Computed values

GaSiTaO<sub>6</sub> (space group P4<sub>2</sub>nm, tetragonal), at 7.5 GPa; TPSS; direction-averaged hole mass m<sub>h</sub> (harmonic mean): 1.631 m0
NbTaLa<sub>2</sub>O<sub>8</sub> (space group C2, monoclinic); PBEsol (remark: doubtful); direction-averaged hole mass m<sub>h</sub> (harmonic mean): 2.111 m0
ZrTiN2O (space group Cc), -1% biaxial strain in the (001) plane; PBE; direction-averaged hole mass m<sub>h</sub> (harmonic mean): 1.576 m0; strain energy: 3.043 meV atom⁻¹; average in-plane stress (σ<sub>xx</sub> + σ<sub>yy</sub>)/2 (tensile > 0): -4.186 GPa
AlGa<sub>5</sub>P<sub>6</sub> (space group R3, rhombohedral); PBE; direction-averaged hole mass m<sub>h</sub> (harmonic mean): 0.272 m0